DFT results

Co5NiCu (R3m)
functional: EAM (force field)
wavenumber of the lowest-lying optical phonon at the Brillouin zone centre (negative if imaginary): 54.79 cm-1

Hf5Ti2C7 (P-1), P substituting for C (site 2 of 4), 1 in 14
functional: MACE-MPA-0 (machine-learned potential)
substitutional energy: 1.03 eV